Calculated properties

A C atom (bonded to 3 H and O) of intact adsorbed MeOH on aminated monoclinic HfO2(001), with 3.8 bridging NH2 and 3.8 bridging OH per nm² (coverage 0.95 per nm²) was studied in r2SCAN ΔSCF on r2SCAN+rVV10 geometries (remark: its lab check passed, but had no case like this; the surface is metastable, as it has a lower form), where its core-level C 1s binding energy (from the vacuum level of the adsorbate-free surface, calibrated to one measured line) equals 291.81 eV.

Within RPBE on rescaled r2SCAN geometries, an extra O atom in amorphous Ta39Al14N47 (in one cell, at the highest saddle of the easiest endless path, with nearby atoms Ta 2.01, Ta 2.03, Ta 2.11, Ta 2.45 Å away, without zero-point energy) (remark: not checked against measurements; a most stable site has a host atom moved to another place, and a lower one may have been missed; a lower path may have been missed; for H in metallic glasses such barriers are mostly above the measured ones; a learned potential made the glass) is found to have an activation energy of diffusion of 3.02 eV.

Within B3LYP-D4/C-PCM, the first intermediate in the aqueous cleavage of the Ga-O bond of Ga(OH)2(H2O)-OSi(OH)3 (a cluster model of a silicate of Ga) by H2O2 (keeping its O-O bond) (3 further explicit waters, etchant at 1 mol/L, a path on which the metal first binds the new group; at this point: with the bond whole and a new group other than water on the metal) is found to have a Ga-O distance (bond to the leaving group) of 1.844 Å.

Within HSE06, the Co_C defect in diamond (C) (charge 0, spin 1/2, about C2v symmetry, nucleus: C with 4 C at 1.52 to 1.56 Å, 2.48 Å from the atom with the most spin, mean of 4 alike) is found to have a principal ¹³C hyperfine value (smallest in size) of -6.72 MHz, a principal ¹³C hyperfine value (middle in size) of -8.14 MHz, a principal ¹³C hyperfine value (largest in size) of -8.75 MHz and a core-polarization part of the isotropic ¹³C hyperfine coupling of 0.92 MHz.